Relaxed structures from a DFT study of Pb on Zn's site in MgZnO2 (Pmc21)

They can include metastable forms and reference structures, such as a clean host or a free molecule. Learned potentials proposed many of the starting structures, and made any amorphous part.

A periodic cell (Mg16O32PbZn15, charge +2), relaxed in r2SCAN with forces of up to 0.11 eV/Å left:
64
Lattice="-6.5291 5.614 5.1527 -6.5291 5.614 -5.1527 -6.5291 -5.614 5.1527" pbc="T T T"
Mg -6.568 4.565 -2.601
O -8.191 3.737 -1.972
O -4.899 3.788 -1.989
O -9.814 6.513 -1.957
Mg -9.757 0.927 -0.094
Zn -11.427 3.829 -0.078
Mg -6.532 0.979 0.01
Mg -3.266 0.98 0.011
Zn -8.175 3.739 0.005
Zn -4.899 3.738 0.001
Mg -13.041 6.581 0.008
Mg -9.815 6.581 0.008
Zn -11.427 9.355 0.005
O -11.428 1.86 0.556
O -8.193 1.854 0.593
O -4.899 1.864 0.6
O -13.044 4.693 0.607
O -9.811 4.693 0.607
O -6.541 4.659 0.615
O -11.427 7.487 0.611
O -13.057 10.33 0.596
Zn -14.819 1.899 2.548
Zn -8.035 1.899 2.548
Mg -9.759 -1.048 2.551
Mg -6.536 -0.955 2.574
Mg -3.26 -0.955 2.574
Zn -4.899 1.865 2.577
Mg -6.52 4.621 2.578
Mg -13.118 4.744 2.563
Mg -9.738 4.746 2.564
Zn -14.686 7.489 2.576
Zn -11.428 7.502 2.586
Pb -11.428 1.86 2.67
O -4.898 -1.892 3.113
O -16.341 6.522 3.099
O -8.136 -1.875 3.18
O -13.163 0.857 3.229
O -9.69 0.857 3.228
O -6.512 0.899 3.196
O -14.673 3.744 3.164
O -8.182 3.744 3.164
O -4.899 3.733 3.18
O -11.427 3.863 3.195
O -13.061 6.569 3.199
O -9.794 6.572 3.2
Mg -6.569 -4.688 5.06
Zn -8.15 -1.875 5.157
Zn -14.697 3.746 5.154
Zn -8.159 3.746 5.153
Mg -13.121 0.912 5.264
Mg -9.734 0.911 5.264
Zn -11.427 3.826 5.287
O -11.427 1.866 5.573
O -8.133 -3.76 5.746
O -14.72 1.874 5.748
O -8.136 1.874 5.747
O -16.328 4.717 5.749
O -9.785 -0.957 5.767
O -13.08 4.714 5.756
O -9.775 4.715 5.756
Mg -9.806 -0.994 7.73
Zn -14.698 1.876 7.728
Zn -11.427 1.861 7.656
O -13.042 0.909 8.252

A periodic cell (Mg16O32PbZn15), relaxed in r2SCAN with forces of up to 0.19 eV/Å left:
64
Lattice="-6.5291 5.614 5.1527 -6.5291 5.614 -5.1527 -6.5291 -5.614 5.1527" pbc="T T T"
Mg -6.589 4.597 -2.578
O -8.215 3.721 -1.977
O -4.899 3.777 -2.026
O -9.83 6.539 -1.984
Mg -9.754 0.923 -0.148
Zn -11.428 3.801 -0.094
Mg -6.535 0.978 0.011
Mg -3.261 0.978 0.011
Zn -8.192 3.741 0.002
Zn -4.899 3.74 -0.041
Mg -9.805 6.587 -0.025
Zn -11.427 9.371 0.032
O -11.426 1.856 0.168
O -8.196 1.851 0.584
O -4.898 1.867 0.578
O -6.534 4.629 0.615
O -13.043 4.72 0.605
O -9.811 4.72 0.604
O -11.427 7.482 0.594
O -13.066 10.335 0.598
Pb -11.433 1.849 2.532
Mg -9.738 -1.016 2.577
Mg -6.539 -0.932 2.559
Mg -3.257 -0.932 2.561
Zn -14.726 1.855 2.573
Zn -8.129 1.857 2.572
Zn -4.899 1.879 2.56
Mg -6.527 4.586 2.562
Mg -13.088 4.754 2.577
Mg -9.767 4.754 2.577
Zn -14.688 7.494 2.554
Zn -11.427 7.485 2.579
O -16.304 6.475 3.041
O -4.899 -1.832 3.071
O -14.667 3.747 3.147
O -8.187 3.748 3.148
O -8.111 -1.891 3.176
O -6.497 0.925 3.169
O -4.898 3.741 3.196
O -13.074 6.595 3.202
O -9.78 6.595 3.202
O -13.304 0.762 3.336
O -9.558 0.768 3.329
O -11.427 4.032 3.26
Mg -6.571 -4.69 5.004
Mg -6.52 0.973 5.128
Zn -14.685 3.752 5.135
Zn -8.171 3.751 5.137
Zn -8.134 -1.873 5.156
Zn -11.427 3.785 5.216
Mg -13.105 0.911 5.277
Mg -9.751 0.912 5.27
O -8.129 -3.764 5.737
O -14.728 1.886 5.738
O -11.427 1.858 5.689
O -8.128 1.885 5.737
O -9.792 -0.983 5.765
O -16.318 4.72 5.753
O -13.088 4.725 5.757
O -9.767 4.725 5.759
Mg -9.799 -1.028 7.713
Zn -14.697 1.882 7.707
Zn -11.426 1.873 7.737
O -13.079 0.862 8.192

A periodic cell (Mg16O32PbZn15, charge +1, atomic moments summing to 0.9 μB), relaxed in r2SCAN with forces of up to 0.28 eV/Å left:
64
Lattice="-6.5291 5.614 5.1527 -6.5291 5.614 -5.1527 -6.5291 -5.614 5.1527" pbc="T T T"
Mg -6.574 4.583 -2.597
O -8.198 3.726 -1.982
O -4.899 3.774 -2.01
O -9.823 6.524 -1.973
Mg -9.758 0.927 -0.117
Zn -11.427 3.825 -0.091
Mg -6.533 0.979 0.004
Mg -3.264 0.979 0.005
Zn -8.177 3.739 -0.002
Zn -4.899 3.746 -0.021
Mg -9.808 6.584 -0.011
Zn -11.428 9.359 0.005
O -11.427 1.873 0.364
O -8.192 1.853 0.585
O -4.899 1.87 0.582
O -13.049 4.706 0.598
O -9.805 4.706 0.598
O -6.537 4.651 0.61
O -11.428 7.484 0.599
O -13.06 10.328 0.589
Mg -9.753 -1.03 2.556
Mg -6.539 -0.945 2.563
Mg -3.258 -0.945 2.562
Pb -11.429 1.846 2.592
Zn -14.768 1.868 2.561
Zn -8.086 1.871 2.561
Zn -4.898 1.866 2.562
Mg -6.523 4.61 2.565
Mg -13.105 4.743 2.563
Mg -9.751 4.746 2.563
Zn -14.692 7.487 2.562
Zn -11.428 7.487 2.58
O -4.898 -1.865 3.09
O -16.329 6.504 3.076
O -8.129 -1.885 3.172
O -6.503 0.911 3.179
O -14.674 3.742 3.151
O -8.181 3.744 3.151
O -4.899 3.733 3.176
O -11.427 3.948 3.22
O -13.071 6.578 3.193
O -9.785 6.58 3.194
O -13.228 0.812 3.265
O -9.626 0.814 3.265
Mg -6.567 -4.687 5.035
Mg -6.518 0.97 5.141
Zn -14.691 3.748 5.141
Zn -8.164 3.748 5.14
Zn -8.148 -1.875 5.151
Mg -13.108 0.916 5.25
Mg -9.747 0.915 5.25
Zn -11.428 3.815 5.236
O -11.427 1.87 5.635
O -8.133 -3.761 5.738
O -14.719 1.879 5.74
O -8.137 1.879 5.739
O -16.324 4.714 5.742
O -9.789 -0.964 5.763
O -13.084 4.719 5.753
O -9.771 4.719 5.752
Mg -9.803 -1.005 7.718
Zn -14.694 1.875 7.715
Zn -11.427 1.869 7.675
O -13.055 0.892 8.228

A periodic cell (Mg40O80PbZn39, charge +2), relaxed in r2SCAN:
160
Lattice="13.0582 0 0 6.5291 5.614 -10.3053 6.5291 11.228 5.1527" pbc="T T T"
Mg 6.49 4.55 -7.745
Mg 9.829 4.552 -7.744
Mg 13.069 4.643 -7.741
Mg 16.308 4.643 -7.74
Zn 11.567 7.523 -7.75
Zn 14.69 7.492 -7.731
Zn 17.816 7.519 -7.748
Mg 13.069 10.296 -7.735
Mg 16.31 10.294 -7.733
Mg 9.856 10.373 -7.729
Mg 19.52 10.373 -7.727
Pb 8.16 7.475 -7.608
O 6.423 6.467 -7.065
O 9.9 6.469 -7.066
O 13.08 6.511 -7.112
O 16.3 6.511 -7.11
O 11.418 9.369 -7.147
O 14.688 9.368 -7.146
O 17.96 9.367 -7.146
O 21.217 9.484 -7.105
O 13.06 12.159 -7.135
O 16.317 12.159 -7.135
O 19.578 12.2 -7.112
O 22.86 12.2 -7.113
Zn 14.694 3.746 -5.168
Mg 13.067 12.205 -5.159
Mg 16.313 12.204 -5.159
Zn 14.685 14.979 -5.179
Zn 17.948 14.985 -5.171
Zn 21.213 14.989 -5.157
Zn 24.475 14.985 -5.17
Zn 4.874 3.723 -5.146
Zn 8.16 3.72 -5.13
Zn 11.45 3.723 -5.146
Mg 13.081 6.561 -5.14
Mg 16.3 6.563 -5.137
Zn 11.456 9.369 -5.141
Zn 14.689 9.367 -5.147
Zn 17.929 9.369 -5.141
Mg 19.575 12.229 -5.139
Mg 22.864 12.226 -5.139
Mg 6.464 6.523 -5.023
Mg 9.859 6.523 -5.024
Zn 8.161 9.438 -4.993
O 8.162 7.475 -4.73
O 13.064 4.693 -4.55
O 11.458 7.489 -4.562
O 14.689 7.489 -4.558
O 17.924 7.489 -4.561
O 9.819 10.333 -4.559
O 13.065 10.332 -4.555
O 16.316 10.33 -4.557
O 19.563 10.336 -4.558
O 11.443 13.115 -4.563
O 14.69 13.117 -4.557
O 17.937 13.116 -4.562
O 21.22 13.106 -4.565
O 19.574 15.938 -4.556
O 22.854 15.939 -4.555
O 6.52 4.656 -4.531
O 9.803 4.655 -4.532
O 16.319 4.695 -4.548
O 13.064 15.947 -4.539
O 16.307 15.949 -4.539
Zn 4.904 1.864 -2.601
Zn 8.164 1.858 -2.575
Zn 11.427 1.863 -2.603
Zn 14.691 1.859 -2.625
Mg 6.522 4.618 -2.56
Mg 9.8 4.617 -2.56
Mg 13.059 4.65 -2.59
Mg 16.319 4.652 -2.587
Zn 8.161 7.469 -2.604
Zn 11.463 7.492 -2.562
Zn 14.687 7.493 -2.571
Zn 17.919 7.492 -2.562
Mg 9.817 10.279 -2.573
Mg 13.07 10.283 -2.579
Mg 16.313 10.281 -2.581
Mg 19.566 10.281 -2.573
Zn 11.426 13.077 -2.576
Zn 14.696 13.094 -2.569
Zn 17.965 13.079 -2.575
Zn 21.226 13.098 -2.575
O 8.162 9.351 -2.073
O 4.878 3.739 -1.98
O 8.161 3.74 -1.979
O 11.443 3.737 -1.98
O 14.689 3.733 -1.992
O 6.53 6.524 -2.043
O 9.793 6.524 -2.044
O 13.067 6.512 -1.969
O 16.311 6.516 -1.969
O 11.44 9.367 -2
O 14.691 9.368 -1.987
O 17.943 9.368 -2
O 9.794 12.141 -1.986
O 19.596 12.143 -1.987
O 13.066 12.154 -1.974
O 16.324 12.153 -1.975
O 11.394 14.961 -1.978
O 14.689 15.005 -1.976
O 17.984 14.962 -1.978
O 21.218 14.975 -1.994
Mg 3.311 0.929 -0.072
Mg 13.01 0.927 -0.071
Zn 14.685 3.845 -0.054
Zn 8.164 9.345 -0.053
Mg 6.535 0.961 -0.013
Mg 9.786 0.961 -0.012
Zn 4.897 3.751 -0.004
Zn 8.163 3.75 0.005
Zn 11.424 3.75 -0.004
Mg 6.528 6.57 -0.043
Mg 9.795 6.569 -0.043
Mg 13.059 6.585 -0.003
Mg 16.322 6.585 -0.002
Zn 11.437 9.361 -0.007
Zn 14.694 9.359 0.004
Zn 17.951 9.362 -0.007
Mg 9.794 12.178 -0.019
Mg 13.062 12.174 -0.003
Mg 16.325 12.174 -0.003
Mg 19.594 12.179 -0.02
O 8.161 7.468 0.541
O 1.631 1.862 0.584
O 4.883 1.861 0.6
O 8.161 1.868 0.594
O 11.438 1.861 0.601
O 3.256 4.696 0.621
O 6.521 4.704 0.594
O 9.802 4.704 0.595
O 13.062 4.697 0.624
O 11.417 7.47 0.569
O 14.69 7.472 0.595
O 17.964 7.471 0.57
O 9.784 10.298 0.557
O 13.059 10.305 0.6
O 16.327 10.306 0.601
O 19.602 10.3 0.558
O 11.425 13.073 0.576
O 14.694 13.074 0.59
O 17.962 13.073 0.575
O 21.223 13.09 0.559
Zn 8.158 7.491 2.539
Mg 6.537 10.268 2.527
Mg 9.783 10.268 2.527
Zn 4.917 7.516 2.561
Zn 11.404 7.513 2.56
Zn 14.691 7.523 2.582
Mg 13.054 10.282 2.57
Mg 16.324 10.284 2.571
O 8.16 9.37 3.143
O 9.787 12.141 3.144
O 19.598 12.14 3.146
O 11.411 9.389 3.152
O 14.689 9.394 3.165
O 17.966 9.391 3.153
O 13.052 12.153 3.178
O 16.334 12.154 3.178

A periodic cell (Mg40O80PbZn39), relaxed in r2SCAN with forces of up to 0.13 eV/Å left:
160
Lattice="13.0582 0 0 6.5291 5.614 -10.3053 6.5291 11.228 5.1527" pbc="T T T"
Pb 8.159 7.475 -7.769
Mg 6.478 4.579 -7.738
Mg 9.843 4.58 -7.738
Mg 16.316 4.65 -7.732
Mg 13.065 4.65 -7.733
Zn 11.488 7.479 -7.738
Zn 14.692 7.496 -7.743
Zn 17.894 7.479 -7.738
Mg 13.055 10.274 -7.736
Mg 16.324 10.276 -7.734
Mg 9.824 10.367 -7.721
Mg 19.554 10.366 -7.722
O 14.689 9.378 -7.152
O 13.1 6.526 -7.138
O 16.281 6.526 -7.137
O 11.415 9.37 -7.149
O 17.963 9.369 -7.149
O 13.059 12.143 -7.133
O 16.319 12.145 -7.133
O 19.561 12.217 -7.118
O 22.875 12.219 -7.118
O 6.269 6.369 -6.996
O 10.05 6.372 -6.999
O 21.219 9.662 -7.022
Zn 4.896 3.739 -5.173
Zn 11.431 3.74 -5.173
Zn 14.694 3.748 -5.157
Mg 13.061 6.578 -5.171
Mg 16.319 6.579 -5.171
Zn 14.687 9.359 -5.156
Mg 13.059 12.189 -5.16
Mg 16.32 12.189 -5.159
Zn 14.687 14.98 -5.169
Zn 17.953 14.973 -5.162
Zn 21.215 14.976 -5.152
Zn 24.477 14.975 -5.161
Zn 8.161 3.735 -5.147
Mg 6.473 6.521 -5.061
Mg 9.847 6.521 -5.064
Zn 8.158 9.404 -5.067
Zn 11.42 9.361 -5.147
Zn 17.954 9.361 -5.147
Mg 19.585 12.196 -5.146
Mg 22.852 12.197 -5.146
O 13.049 4.708 -4.579
O 16.336 4.709 -4.579
O 8.161 7.458 -4.621
O 14.689 7.48 -4.569
O 13.06 10.316 -4.564
O 16.316 10.316 -4.564
O 11.433 13.095 -4.57
O 14.69 13.1 -4.575
O 17.947 13.094 -4.569
O 21.218 13.095 -4.557
O 13.058 15.938 -4.559
O 16.316 15.936 -4.559
O 19.58 15.931 -4.558
O 22.851 15.93 -4.557
O 6.529 4.647 -4.505
O 9.795 4.647 -4.507
O 11.451 7.492 -4.533
O 17.928 7.493 -4.532
O 9.816 10.329 -4.517
O 19.559 10.329 -4.517
Zn 4.919 1.873 -2.617
Zn 8.164 1.864 -2.588
Zn 11.405 1.875 -2.618
Zn 14.691 1.878 -2.552
Mg 13.043 4.673 -2.616
Mg 16.337 4.674 -2.616
Zn 8.159 7.455 -2.604
Zn 11.44 7.489 -2.557
Zn 14.687 7.48 -2.584
Zn 17.935 7.488 -2.556
Mg 9.8 10.263 -2.553
Mg 13.063 10.265 -2.594
Mg 16.318 10.265 -2.593
Mg 19.579 10.264 -2.553
Zn 11.41 13.048 -2.58
Zn 14.692 13.086 -2.583
Zn 17.976 13.05 -2.577
Zn 21.223 13.093 -2.561
Mg 6.527 4.627 -2.547
Mg 9.795 4.629 -2.549
O 14.691 3.799 -2.077
O 4.881 3.743 -1.987
O 8.162 3.736 -1.97
O 11.439 3.744 -1.985
O 6.524 6.519 -1.995
O 9.794 6.52 -1.995
O 13.062 6.528 -1.968
O 16.314 6.529 -1.967
O 8.161 9.331 -2.027
O 11.439 9.366 -1.985
O 14.69 9.362 -1.995
O 17.942 9.366 -1.983
O 9.783 12.124 -1.96
O 13.066 12.131 -1.988
O 16.318 12.132 -1.989
O 19.603 12.125 -1.96
O 11.388 14.916 -2.003
O 17.992 14.918 -2.003
O 14.69 14.98 -1.995
O 21.219 14.974 -1.994
Mg 3.307 0.924 -0.135
Mg 13.015 0.926 -0.135
Zn 14.693 3.802 -0.103
Mg 6.531 0.96 -0.008
Mg 9.791 0.959 -0.007
Zn 4.873 3.743 0
Zn 8.164 3.745 0.011
Zn 11.446 3.743 0.003
Mg 6.524 6.559 -0.016
Mg 9.799 6.561 -0.016
Mg 13.064 6.577 -0.003
Mg 16.318 6.58 -0.001
Zn 8.163 9.332 -0.038
Zn 11.439 9.36 -0.002
Zn 14.695 9.365 -0.005
Zn 17.95 9.359 -0.001
Mg 9.788 12.183 0.013
Mg 13.062 12.176 -0.019
Mg 16.322 12.176 -0.02
Mg 19.597 12.184 0.013
O 1.633 1.861 0.171
O 4.882 1.855 0.574
O 8.162 1.863 0.576
O 11.439 1.855 0.575
O 3.251 4.706 0.611
O 6.519 4.689 0.594
O 9.805 4.692 0.596
O 13.073 4.704 0.61
O 8.162 7.455 0.568
O 11.423 7.472 0.574
O 14.69 7.484 0.593
O 17.959 7.472 0.577
O 9.785 10.288 0.559
O 13.062 10.31 0.602
O 16.325 10.311 0.603
O 19.6 10.289 0.561
O 11.437 13.082 0.559
O 14.692 13.072 0.577
O 17.948 13.082 0.558
O 21.222 13.1 0.589
Mg 6.533 10.246 2.523
Mg 9.788 10.245 2.521
Zn 4.919 7.508 2.569
Zn 8.159 7.47 2.561
Zn 11.402 7.507 2.566
Zn 14.688 7.506 2.586
Mg 13.056 10.28 2.574
Mg 16.324 10.28 2.574
O 8.16 9.356 3.141
O 9.827 12.116 3.066
O 19.554 12.117 3.066
O 11.417 9.382 3.154
O 14.689 9.389 3.165
O 17.962 9.383 3.156
O 16.321 12.15 3.176
O 13.062 12.15 3.175

A periodic cell (Mg40O80PbZn39, charge +1, atomic moments summing to 0.9 μB), relaxed in r2SCAN with forces of up to 0.22 eV/Å left:
160
Lattice="13.0582 0 0 6.5291 5.614 -10.3053 6.5291 11.228 5.1527" pbc="T T T"
Mg 6.486 4.568 -7.739
Mg 9.832 4.568 -7.74
Mg 13.064 4.647 -7.733
Mg 16.314 4.647 -7.732
Pb 8.159 7.462 -7.689
Zn 11.519 7.499 -7.742
Zn 14.689 7.493 -7.734
Zn 17.856 7.499 -7.739
Mg 13.063 10.282 -7.731
Mg 16.316 10.283 -7.73
Mg 9.843 10.371 -7.726
Mg 19.536 10.369 -7.724
O 13.085 6.52 -7.122
O 16.291 6.519 -7.119
O 11.416 9.368 -7.145
O 14.69 9.371 -7.145
O 17.962 9.368 -7.144
O 21.219 9.574 -7.063
O 13.06 12.147 -7.126
O 16.317 12.149 -7.128
O 19.57 12.205 -7.111
O 22.867 12.206 -7.112
O 6.341 6.422 -7.032
O 9.978 6.422 -7.032
Zn 4.882 3.729 -5.156
Zn 11.437 3.732 -5.159
Zn 14.692 3.748 -5.167
Mg 13.069 6.57 -5.152
Mg 13.063 12.194 -5.153
Mg 16.317 12.195 -5.154
Zn 14.685 14.98 -5.172
Zn 17.952 14.978 -5.164
Zn 21.215 14.98 -5.151
Zn 24.477 14.979 -5.163
Zn 8.159 3.729 -5.137
Mg 16.31 6.57 -5.149
Zn 11.436 9.361 -5.142
Zn 14.687 9.36 -5.149
Zn 17.94 9.362 -5.141
Mg 19.58 12.209 -5.138
Mg 22.858 12.209 -5.139
Mg 6.475 6.526 -5.045
Mg 9.847 6.525 -5.045
Zn 8.161 9.42 -5.039
O 13.057 4.699 -4.563
O 16.324 4.699 -4.56
O 8.161 7.47 -4.643
O 14.689 7.481 -4.56
O 13.061 10.319 -4.555
O 16.316 10.32 -4.556
O 11.437 13.104 -4.564
O 14.69 13.108 -4.562
O 17.943 13.104 -4.563
O 21.219 13.098 -4.559
O 19.578 15.932 -4.553
O 22.853 15.932 -4.552
O 6.522 4.655 -4.519
O 9.798 4.655 -4.52
O 11.451 7.487 -4.545
O 17.929 7.488 -4.545
O 9.816 10.327 -4.537
O 19.563 10.327 -4.537
O 13.061 15.941 -4.546
O 16.313 15.942 -4.548
Zn 4.913 1.868 -2.605
Zn 8.165 1.862 -2.575
Zn 11.415 1.868 -2.608
Zn 14.692 1.865 -2.609
Mg 6.527 4.627 -2.553
Mg 9.797 4.627 -2.553
Mg 13.051 4.66 -2.6
Mg 16.33 4.661 -2.597
Zn 8.16 7.465 -2.599
Zn 11.449 7.487 -2.556
Zn 14.686 7.486 -2.574
Zn 17.931 7.487 -2.556
Mg 9.807 10.266 -2.561
Mg 13.066 10.27 -2.581
Mg 16.315 10.269 -2.581
Mg 19.574 10.267 -2.562
Zn 11.418 13.062 -2.576
Zn 14.694 13.088 -2.572
Zn 17.965 13.064 -2.575
Zn 21.223 13.091 -2.567
O 4.884 3.74 -1.981
O 8.162 3.739 -1.972
O 11.44 3.74 -1.981
O 14.69 3.757 -2.036
O 6.528 6.522 -2.007
O 9.794 6.523 -2.007
O 13.065 6.518 -1.966
O 16.312 6.521 -1.966
O 8.162 9.341 -2.037
O 11.439 9.364 -1.987
O 14.691 9.362 -1.985
O 17.943 9.364 -1.987
O 9.789 12.129 -1.976
O 13.065 12.14 -1.978
O 16.32 12.139 -1.977
O 19.595 12.131 -1.978
O 11.395 14.939 -1.988
O 17.983 14.941 -1.989
O 14.689 14.99 -1.983
O 21.218 14.974 -1.997
Mg 3.311 0.925 -0.102
Mg 13.011 0.924 -0.101
Zn 14.692 3.818 -0.083
Mg 6.533 0.958 -0.005
Mg 9.79 0.958 -0.005
Zn 4.894 3.748 -0.001
Zn 8.165 3.744 0.01
Zn 11.433 3.748 0
Mg 6.528 6.567 -0.02
Mg 9.797 6.568 -0.02
Mg 13.063 6.578 0
Mg 16.321 6.58 0
Zn 8.166 9.339 -0.037
Zn 11.439 9.358 0.002
Zn 14.696 9.36 0.006
Zn 17.951 9.358 0.002
Mg 9.793 12.178 -0.007
Mg 13.063 12.176 -0.007
Mg 16.323 12.176 -0.007
Mg 19.592 12.179 -0.01
O 1.632 1.862 0.39
O 4.883 1.859 0.589
O 8.162 1.862 0.588
O 11.44 1.859 0.59
O 3.256 4.696 0.616
O 6.525 4.696 0.599
O 9.803 4.697 0.599
O 13.07 4.696 0.617
O 8.163 7.463 0.567
O 11.424 7.47 0.58
O 14.691 7.475 0.599
O 17.96 7.47 0.581
O 9.788 10.295 0.564
O 13.063 10.308 0.605
O 16.326 10.309 0.606
O 19.6 10.296 0.564
O 11.43 13.077 0.571
O 14.693 13.077 0.588
O 17.956 13.079 0.569
O 21.222 13.092 0.564
Mg 6.536 10.257 2.529
Mg 9.786 10.256 2.529
Zn 4.92 7.509 2.574
Zn 8.157 7.479 2.561
Zn 11.402 7.507 2.571
Zn 14.689 7.514 2.589
Mg 13.055 10.279 2.576
Mg 16.326 10.28 2.576
O 8.161 9.364 3.148
O 9.802 12.132 3.109
O 19.582 12.132 3.11
O 11.415 9.384 3.156
O 14.69 9.391 3.169
O 17.966 9.385 3.158
O 13.058 12.15 3.181
O 16.328 12.15 3.181

A periodic cell (Mg16O32PbZn15, charge +2), relaxed in HSE06 with forces of up to 0.12 eV/Å left:
64
Lattice="-6.5291 5.614 5.1527 -6.5291 5.614 -5.1527 -6.5291 -5.614 5.1527" pbc="T T T"
Mg -6.563 4.567 -2.601
O -8.188 3.745 -1.973
O -4.899 3.786 -1.986
O -9.808 6.518 -1.96
Mg -9.754 0.922 -0.087
Zn -11.428 3.83 -0.078
Mg -6.531 0.977 0.009
Mg -3.266 0.977 0.009
Zn -8.176 3.736 0.004
Zn -4.899 3.734 0.003
Mg -13.042 6.581 0.008
Mg -9.813 6.581 0.008
Zn -11.428 9.35 0.005
O -11.427 1.856 0.578
O -8.193 1.853 0.596
O -4.899 1.862 0.601
O -13.044 4.691 0.605
O -9.812 4.691 0.605
O -6.542 4.659 0.614
O -11.427 7.484 0.613
O -13.057 10.325 0.597
Zn -14.811 1.901 2.55
Zn -8.043 1.901 2.55
Mg -9.763 -1.048 2.552
Mg -6.536 -0.951 2.573
Mg -3.261 -0.951 2.573
Zn -4.898 1.865 2.578
Mg -6.52 4.624 2.579
Mg -13.12 4.747 2.561
Mg -9.735 4.747 2.562
Zn -14.688 7.497 2.574
Zn -11.427 7.503 2.588
Pb -11.429 1.865 2.663
O -4.898 -1.891 3.115
O -16.34 6.526 3.106
O -8.138 -1.87 3.179
O -13.134 0.868 3.221
O -9.721 0.867 3.221
O -6.518 0.904 3.193
O -14.673 3.745 3.164
O -8.182 3.745 3.164
O -4.899 3.733 3.181
O -11.428 3.845 3.179
O -13.064 6.571 3.196
O -9.791 6.571 3.196
Mg -6.572 -4.692 5.066
Zn -8.15 -1.878 5.156
Zn -14.695 3.744 5.152
Zn -8.16 3.744 5.152
Mg -13.116 0.912 5.264
Mg -9.739 0.912 5.264
Zn -11.428 3.816 5.282
O -11.427 1.864 5.58
O -8.134 -3.761 5.749
O -14.715 1.872 5.747
O -8.14 1.872 5.747
O -16.327 4.712 5.75
O -9.784 -0.955 5.767
O -13.075 4.711 5.753
O -9.78 4.711 5.753
Mg -9.807 -0.99 7.732
Zn -14.696 1.883 7.727
Zn -11.428 1.859 7.66
O -13.044 0.912 8.259

A periodic cell (Mg16O32PbZn15, charge +1, net moment 1 μB), relaxed in HSE06 with forces of up to 0.23 eV/Å left:
64
Lattice="-6.5291 5.614 5.1527 -6.5291 5.614 -5.1527 -6.5291 -5.614 5.1527" pbc="T T T"
Mg -6.571 4.585 -2.596
O -8.198 3.736 -1.982
O -4.899 3.778 -2.005
O -9.82 6.528 -1.976
Mg -9.755 0.922 -0.112
Zn -11.428 3.81 -0.092
Mg -6.533 0.975 0.001
Mg -3.264 0.975 0.001
Zn -8.182 3.737 -0.003
Zn -4.899 3.738 -0.019
Mg -9.81 6.583 -0.01
Zn -11.427 9.359 0.007
O -11.428 1.858 0.391
O -8.19 1.853 0.584
O -4.899 1.863 0.583
O -6.539 4.65 0.607
O -13.044 4.702 0.595
O -9.811 4.702 0.595
O -11.427 7.485 0.599
O -13.063 10.323 0.59
Mg -9.755 -1.03 2.557
Mg -6.535 -0.944 2.562
Mg -3.262 -0.944 2.562
Pb -11.428 1.849 2.593
Zn -14.771 1.879 2.557
Zn -8.084 1.879 2.557
Zn -4.899 1.872 2.563
Mg -6.523 4.616 2.565
Mg -13.106 4.747 2.561
Mg -9.749 4.747 2.561
Zn -14.691 7.497 2.558
Zn -11.427 7.498 2.579
O -4.899 -1.868 3.094
O -16.325 6.51 3.083
O -8.128 -1.879 3.171
O -6.505 0.914 3.177
O -14.675 3.748 3.151
O -8.18 3.748 3.151
O -4.899 3.739 3.178
O -11.428 3.938 3.215
O -13.07 6.581 3.188
O -9.785 6.581 3.187
O -13.218 0.823 3.257
O -9.638 0.823 3.257
Mg -6.571 -4.692 5.041
Zn -8.145 -1.877 5.15
Mg -6.516 0.969 5.143
Zn -14.689 3.745 5.139
Zn -8.167 3.745 5.139
Mg -13.106 0.915 5.249
Mg -9.749 0.915 5.249
Zn -11.427 3.799 5.239
O -11.427 1.86 5.647
O -8.136 -3.761 5.737
O -14.717 1.876 5.737
O -8.138 1.876 5.737
O -16.322 4.71 5.743
O -13.079 4.715 5.749
O -9.777 4.715 5.75
O -9.787 -0.964 5.759
Mg -9.803 -0.998 7.718
Zn -14.693 1.883 7.711
Zn -11.428 1.864 7.682
O -13.059 0.895 8.236

A periodic cell (Mg16O32PbZn15), relaxed in HSE06 with forces of up to 0.23 eV/Å left:
64
Lattice="-6.5291 5.614 5.1527 -6.5291 5.614 -5.1527 -6.5291 -5.614 5.1527" pbc="T T T"
Mg -6.586 4.603 -2.577
O -8.211 3.721 -1.977
O -4.898 3.774 -2.019
O -9.835 6.54 -1.984
Mg -9.759 0.926 -0.14
Zn -11.427 3.798 -0.099
Mg -6.533 0.974 0.003
Mg -3.263 0.973 0.003
Zn -8.188 3.736 0.001
Zn -4.899 3.739 -0.035
Mg -9.805 6.586 -0.023
Zn -11.427 9.368 0.027
O -11.427 1.863 0.169
O -8.192 1.849 0.585
O -4.898 1.866 0.578
O -6.535 4.63 0.613
O -13.044 4.713 0.597
O -9.809 4.714 0.597
O -11.427 7.484 0.598
O -13.067 10.328 0.594
Mg -9.74 -1.01 2.576
Mg -6.54 -0.932 2.56
Mg -3.257 -0.932 2.562
Zn -14.732 1.855 2.576
Pb -11.43 1.86 2.558
Zn -8.124 1.856 2.575
Zn -4.899 1.88 2.558
Mg -6.527 4.596 2.561
Mg -13.082 4.745 2.576
Mg -9.772 4.745 2.576
Zn -14.688 7.497 2.554
Zn -11.427 7.488 2.58
O -16.301 6.485 3.049
O -4.899 -1.833 3.072
O -14.672 3.747 3.15
O -8.115 -1.891 3.177
O -6.493 0.927 3.169
O -8.183 3.747 3.15
O -4.898 3.742 3.192
O -13.075 6.593 3.191
O -9.779 6.593 3.191
O -13.294 0.774 3.322
O -9.566 0.778 3.317
O -11.427 4.018 3.265
Mg -6.566 -4.688 5.012
Mg -6.52 0.972 5.131
Zn -14.684 3.746 5.136
Zn -8.171 3.746 5.137
Zn -8.138 -1.878 5.155
Zn -11.427 3.788 5.221
Mg -13.105 0.913 5.264
Mg -9.751 0.914 5.26
O -8.133 -3.766 5.739
O -14.728 1.884 5.745
O -11.428 1.861 5.697
O -8.128 1.883 5.743
O -16.317 4.714 5.747
O -9.791 -0.983 5.764
O -13.091 4.722 5.757
O -9.764 4.722 5.759
Mg -9.799 -1.017 7.713
Zn -14.696 1.885 7.708
Zn -11.427 1.873 7.74
O -13.083 0.872 8.2
